Relaxed structures from a DFT study of the recoil ejection of NH2 from the surface of initially bare TiN(100), then modified (added H: 5.6 per nm²)

They can include metastable forms, forms that only their symmetry keeps from distorting, and reference structures, such as a clean host or a free molecule. Many lattices were held, and may come from another functional. Learned potentials proposed many of the starting structures, and made any amorphous part.

A slab (4 H, 32 N and 32 Ti atoms), relaxed in r2SCAN with the first 32 atoms held:
68
Lattice="8.4487 0 0 0 8.4487 0 0 0 22.6" pbc="T T F"
N 0 0 2
Ti 2.112 0 2
N 4.224 0 2
Ti 6.337 0 2
Ti 0 2.112 2
N 2.112 2.112 2
Ti 4.224 2.112 2
N 6.337 2.112 2
N 0 4.224 2
Ti 2.112 4.224 2
N 4.224 4.224 2
Ti 6.337 4.224 2
Ti 0 6.337 2
N 2.112 6.337 2
Ti 4.224 6.337 2
N 6.337 6.337 2
Ti 0 0 4.112
N 2.112 0 4.112
Ti 4.224 0 4.112
N 6.337 0 4.112
N 0 2.112 4.112
Ti 2.112 2.112 4.112
N 4.224 2.112 4.112
Ti 6.337 2.112 4.112
Ti 0 4.224 4.112
N 2.112 4.224 4.112
Ti 4.224 4.224 4.112
N 6.337 4.224 4.112
N 0 6.337 4.112
Ti 2.112 6.337 4.112
N 4.224 6.337 4.112
Ti 6.337 6.337 4.112
Ti 4.222 2.107 6.234
N 4.219 4.229 6.244
N 6.346 6.335 6.246
N 0.004 8.439 6.247
N 4.232 -0.001 6.284
Ti 6.308 0.033 6.268
Ti 2.158 0.05 6.279
N 2.109 2.115 6.267
N 6.339 2.104 6.281
Ti 8.443 2.104 6.277
Ti 2.117 4.181 6.266
Ti 6.319 4.172 6.289
N 8.443 4.227 6.255
Ti 0.005 6.337 6.252
N 2.109 6.343 6.254
Ti 4.227 6.345 6.281
H 4.037 2.333 8.129
Ti 8.431 4.239 8.287
Ti 4.21 4.363 8.266
Ti 2.103 6.35 8.27
Ti 6.368 6.299 8.258
Ti 0.026 8.412 8.262
N 6.417 8.365 8.32
N 2.14 0.025 8.43
Ti 1.972 2.136 8.445
Ti 6.381 2.075 8.401
N 8.41 2.106 8.44
N 2.113 4.246 8.392
N 0.012 6.322 8.417
Ti 4.272 8.37 8.399
N 6.29 4.184 8.464
N 4.231 6.373 8.451
N 5.034 1.288 9.925
H 2.443 2.246 10.16
H 4.299 1.83 10.386
H 5.558 0.778 10.639
